Calculated properties

According to PBE0-D3(BJ)/SMD//B3LYP-D4 with 12 explicit outer waters, the aqueous half-reaction [Cu(OH)3(H2O)2]⁻ + H⁺ + e⁻ ⇌ [Cu(OH)2]⁻ + 3 H2O (remark: the method's mean absolute error on like measurements is 0.19 V) has an E°_red (vs. SHE) of 0.59 V. At the ωB97M-V/SMD//B3LYP-D4 with 12 explicit outer waters level, [Ni(OH)$_{2}$(H$_{2}$O)$_{4}$]⁺ + H⁺ + e⁻ = [Ni(OH)(H$_{2}$O)$_{5}$]⁺ (aqueous) (remark: the method's mean absolute error on like measurements is 0.19 V) shows an E°_red (vs. SHE) of 2.50 V. At the r2SCAN-D4/SMD//B3LYP-D4 with no outer waters and a literature proton hydration energy level, the aqueous half-reaction [Fe(OH)2(H2O)4]⁺ + e⁻ ⇌ [Fe(OH)2(H2O)3] + H2O (remark: the same calculation in ωB97M-V/SMD missed its lab check; the method's mean absolute error on like measurements is 0.26 V) shows an E°_red (vs. SHE) of -0.32 V. According to ωB97M-V/C-PCM//B3LYP-D4 with no outer waters and a literature proton hydration energy, the aqueous half-reaction [Fe(OH)4]⁻ + e⁻ ⇌ [Fe(OH)4]²⁻ (remark: the same calculation in ωB97M-V/SMD missed its lab check) has an E°_red (vs. SHE) of -1.23 V. According to PBE0-D3(BJ)/SMD//B3LYP-D4 with no outer waters and a literature proton hydration energy, the aqueous half-reaction [Fe(CN)6]³⁻ + e⁻ ⇌ [Fe(CN)6]⁴⁻ (ligand, in any protonation state: cyanide) (remark: the same calculation in ωB97M-V/SMD missed its lab check; the method's mean absolute error on like measurements is 0.38 V; a species' energy may be somewhat high, as it was relaxed in another filling of its open shell) has an E°_red (vs. SHE) of -0.20 V. At the PBE0-D3(BJ)/SMD//B3LYP-D4 with no outer waters level, the aqueous half-reaction [Mn(OH)3(H2O)3] + H⁺ + e⁻ ⇌ [Mn(OH)2(H2O)3] + H2O (remark: the same calculation in ωB97M-V/SMD missed its lab check; the method's mean absolute error on like measurements is 0.38 V) shows an E°_red (vs. SHE) of 0.64 V. At the ωB97M-V/C-PCM//B3LYP-D4 with no outer waters level, the aqueous-phase redox equilibrium [Sb(OH)$_{6}$]⁻ + 2 e⁻ + 2 H⁺ ⇌ [Sb(OH)$_{4}$]⁻ + 2 H$_{2}$O (remark: the same calculation in ωB97M-V/SMD missed its lab check) shows an E°_red (vs. SHE) of 0.31 V. At the r2SCAN-D4/SMD//B3LYP-D4 with 12 explicit outer waters level, the aqueous half-reaction [TiCl2(H2O)4]²⁺ + e⁻ ⇌ [TiCl2(H2O)4]⁺ (remark: the method's mean absolute error on like measurements is 0.30 V) shows an E°_red (vs. SHE) of 0.26 V.